* Zn_Si near the a-SiO2/a-InGaZnO4 interface (model 2), 4-coordinated site (all O) in amorphous SiO2, 1.9 Å away from interface 2: HSE06 (remark: one site in one model; shallow levels aren't counted; includes a wider rearrangement of the stack) thermodynamically stable charge state with EF at the valence band maximum of amorphous InGaZnO4 0.00 e, q(EF = E_CBM), a-InGaZnO4 -2 e
* near-interfacial V_O defect with one N atom added, a-Al2O3 on a-InGaZnO4, at a depth of 2.5 Å in amorphous InGaZnO4 from interface 2: r²SCAN (remark: one site in one model; shallow levels aren't counted; the defect moves or rebonds away from this site; includes a wider rearrangement of the stack; a more oxidized form may be more stable) thermodynamically stable charge state with EF at the valence band maximum of amorphous InGaZnO4 5 e